Calculated properties

crystal	space group	system	method	remark	result
pristine anatase TiO2(101)	-	ordered monolayer of the alcohol C4H10O (R-OH → RO* + H*, R = butyl, H* on a surface anion), 2.58 × 10¹⁴ molecules/cm², 1 per cell	r2SCAN+rVV10 on rev-vdW-DF2 geometries	this kind of calculation missed its lab check; such changes were mostly too negative; protons moved, so the layer isn't quite the equation's product	work function change upon coating (vacuum level shift, no band bending) -1.89 eV
antiparallel bilayer of H-MoTe2 in AbA BaB stacking	-	registry given bottom first, anions in caps	rev-vdW-DF2	not checked against measurements	in-plane rigid-layer mode frequency 18.0 cm⁻¹; rigid-layer compressional mode frequency 26.5 cm⁻¹
amorphous In-Ga mixed oxide with a molar In-to-Ga ratio of 1:1	-	O atom (bonded to 1 In and 2 Ga; 3.79 Å from the defect) at interstitial H (charge +1; as a hydroxyl; nearest metals Ga at 2.4 Å, In at 2.7 Å, In at 2.8 Å, Ga at 3.1 Å and Ga at 3.3 Å)	r²SCAN	such values missed their lab check; a learned potential made the glass	oxygen-17 quadrupolar coupling C_Q 4.23 MHz; quadrupolar asymmetry parameter ηQ 0.89
InGaZnO4	P2/m	Ga-site Pt, Ga and Zn ordered in rows, charge +2, spin 1/2, about C1 symmetry, nucleus: Ga with 5 O at 1.85 to 2.17 Å, 3.45 Å from the atom with the most spin	r2SCAN on HSE06 geometries	the isotropic part lacks core polarization; in a test radical the isotropic part was over 25% off the all-electron value	Fermi contact term for ⁶⁹Ga 33.1 MHz; b(⁶⁹Ga) (axial hf term, A∥ = a + 2b) 7.11 MHz
HfO2	Pca21	Hf-site Ta, charge-state-specific ground-state geometry	HSE06	not checked against measurements	(1+/0) CTL above the VBM 4.67 eV; pressure derivative of the (+1/0) level position above the valence-band maximum 10 meV/GPa; d(EC − ET)/dp, +1/0 level -1 meV/GPa
α-Al2O3	-	Al-site Hf, charge state 0, 1 unpaired electron, isotropic average	r2SCAN + T-matrix and Boltzmann transport	this method missed its lab check; leaves out scattering by the defect's spin or reorientation; may not be converged in the phonon mesh	κph (T = 300 K, n_def = 1 × 10¹⁷ cm⁻³) 39.5 W m⁻¹ K⁻¹; κL at 300 K with 1 × 10¹⁸ defects/cm³ 39.0 W m⁻¹ K⁻¹; κ_lat(300 K) at a defect concentration of 1×10¹⁹ cm⁻³ 36.3 W m⁻¹ K⁻¹; lattice thermal conductivity κL (300 K, 1e20 defects/cm³) 26.9 W m⁻¹ K⁻¹; 300 K lattice thermal conductivity at a defect density of 1E21 cm-3 11.5 W m⁻¹ K⁻¹
TiO2 (rutile phase, 8-f.u. supercell, 1 Ti replaced with C)	-	stress-free, space group Cm, the ideal rutile cell's axes a ≤ b	LDA	the same calculation in r2SCAN+rVV10 missed its lab check; the cell is polar, so this may be a frozen ferroelectric's response; undoped rutile TiO2 comes out much too soft	wavenumber of the soft transverse optical phonon polarised along a 84 cm⁻¹; soft TO mode frequency for E ∥ b 84 cm⁻¹; c-axis soft-mode frequency 99 cm⁻¹; soft-mode fraction of the ionic dielectric constant along a 0.45; Δε_soft/ε_ion along b 0.16; ratio of the soft-mode dielectric strength to the ionic permittivity along c 0.36
β-Si3N4(0001) slab terminated by 6.0 NH2 and 6.0 NH per square nanometer of surface	-	surface N atom (bonded to H and Si, and to Hf of the adsorbate; accepting an H bond from N; 0.1 Å above the adsorbate-free surface's top heavy atom) beside the adsorbed product of the step N-Hf(NH2)(NEtMe)2* + NH3 → N-Hf(NH2)2(NEtMe)* + HNEtMe (earlier: Hf(NEtMe)4 binds at N-H and loses NEtMe as HNEtMe, then NH3 replaces the grafted group's NEtMe with NH2, releasing HNEtMe), at a coverage of 0.67/nm²	r2SCAN ΔSCF on r2SCAN+rVV10 geometries	its lab check passed, but had no case like this; the product may have lower forms	N 1s core-electron binding energy (CEBE) from the adsorbate-free substrate's vacuum level on a scale anchored to one measured line 400.35 eV; ΔEB(N 1s) relative to the substrate line -0.07 eV; initial-state contribution to the N 1s core-level shift relative to the substrate peak -0.18 eV; N 1s core-level shift from the substrate line (final-state part only) 0.11 eV